Simulation summary

[DFT-LDA] monoclinic BaO12Ru2SrTe2 in No. 5 (remark: doubtful: it includes the strain energy of another functional's geometry): SrRuTeO6–BaRuTeO6 mixing energy (P312 endmembers as reference) = 6.980 meV per atom